Formula & Space group & Theory & Result \\
\hline
La3Ag2Zn2Si4 & No. 71 & r²SCAN & interband ε2 (0.5 eV) 44; interband ε2 (0.75 eV) 26; interband ε2 (1 eV) 23; interband ε2 (1.25 eV) 20; interband ε2 (1.5 eV) 16; interband ε2 (2 eV) 16 \\
ScB9N & No. 166 & r²SCAN & interband ε2 (0.5 eV) 9.0; interband ε2 (0.75 eV) 14; interband ε2 (1 eV) 12; interband ε2 (1.25 eV) 8.9; interband ε2 (1.5 eV) 5.8; interband ε2 (2 eV) 2.0 \\
Ti3Nb2Ga2 & No. 166 & r²SCAN & interband ε2 (3 eV) 20; interband ε2 (5 eV) 11 \\
CaZnGa3 & No. 107 & r²SCAN & interband ε2 (0.5 eV) 13; interband ε2 (0.75 eV) 16; interband ε2 (1 eV) 18; interband ε2 (1.25 eV) 16; interband ε2 (1.5 eV) 21; interband ε2 (2 eV) 31 \\
Y2InGe2 & P4/mbm & r²SCAN & interband ε2 (3 eV) 19; interband ε2 (5 eV) 7.9 \\
Mg2Ni12Si7 & No. 174 & r²SCAN & interband ε2 (3 eV) 10; interband ε2 (5 eV) 8.5 \\
CeAm2O6 & P-3m1 & r²SCAN & interband ε2 (3 eV) 3.9; interband ε2 (5 eV) 4.5 \\
La2Pd3Zn & No. 69 & r²SCAN & interband ε2 (0.5 eV) 49; interband ε2 (0.75 eV) 37; interband ε2 (1 eV) 34; interband ε2 (1.25 eV) 22; interband ε2 (1.5 eV) 17; interband ε2 (2 eV) 14 \\
Mg8InGa2 & No. 2 & r²SCAN & interband ε2 (0.5 eV) 169; interband ε2 (0.75 eV) 98; interband ε2 (1 eV) 64; interband ε2 (1.25 eV) 52; interband ε2 (1.5 eV) 39; interband ε2 (2 eV) 18 \\
YRhAl3 & Pnma & r²SCAN & interband ε2 (0.5 eV) 64; interband ε2 (0.75 eV) 54; interband ε2 (1 eV) 39; interband ε2 (1.25 eV) 25; interband ε2 (1.5 eV) 19; interband ε2 (2 eV) 12 \\
dizirconium carbide & No. 62 & r²SCAN & interband ε2 (0.5 eV) 49; interband ε2 (0.75 eV) 42; interband ε2 (1 eV) 27; interband ε2 (1.25 eV) 22; interband ε2 (1.5 eV) 15; interband ε2 (2 eV) 10 \\
Nb4NiP & No. 124 & r²SCAN & interband ε2 (3 eV) 17; interband ε2 (5 eV) 11 \\
SrCuIn4 & No. 63 & r²SCAN & interband ε2 (3 eV) 10; interband ε2 (5 eV) 3.7 \\
Ag3F & No. 25 & r²SCAN & interband ε2 (3 eV) 6.5; interband ε2 (5 eV) 3.8 \\
ScCo3Si2 & No. 191 & r²SCAN & interband ε2 (3 eV) 11; interband ε2 (5 eV) 7.3 \\
Ru2ZnSn & Fm-3m & r²SCAN & interband ε2 (0.5 eV) 30; interband ε2 (0.75 eV) 12; interband ε2 (1 eV) 4.5; interband ε2 (1.25 eV) 2.7; interband ε2 (1.5 eV) 3.1; interband ε2 (2 eV) 9.5 \\
MnRh2Ga3 & P4/mmm & r²SCAN & interband ε2 (3 eV) 13; interband ε2 (5 eV) 7.3 \\
Ti6GeSi2 & P-62m & r²SCAN & interband ε2 (0.5 eV) 32; interband ε2 (0.75 eV) 26; interband ε2 (1 eV) 34; interband ε2 (1.25 eV) 40; interband ε2 (1.5 eV) 34; interband ε2 (2 eV) 16 \\
Nb4Ni2N & No. 227 & r²SCAN & interband ε2 (0.5 eV) 72; interband ε2 (0.75 eV) 61; interband ε2 (1 eV) 50; interband ε2 (1.25 eV) 39; interband ε2 (1.5 eV) 32; interband ε2 (2 eV) 25 \\
Sc8RhPt2 & C2/m & r²SCAN & interband ε2 (0.5 eV) 43; interband ε2 (0.75 eV) 36; interband ε2 (1 eV) 30; interband ε2 (1.25 eV) 23; interband ε2 (1.5 eV) 22; interband ε2 (2 eV) 16 \\
Ti2AgZn & No. 99 & r²SCAN & interband ε2 (3 eV) 11; interband ε2 (5 eV) 6.9 \\
BaRh2Ga & R-3m & r²SCAN & interband ε2 (0.5 eV) 24; interband ε2 (0.75 eV) 20; interband ε2 (1 eV) 22; interband ε2 (1.25 eV) 19; interband ε2 (1.5 eV) 15; interband ε2 (2 eV) 11 \\
Zr2RhPd & No. 38 & r²SCAN & interband ε2 (3 eV) 15; interband ε2 (5 eV) 11 \\
V4W3Mo4 & No. 139 & r²SCAN & interband ε2 (3 eV) 22; interband ε2 (5 eV) 17 \\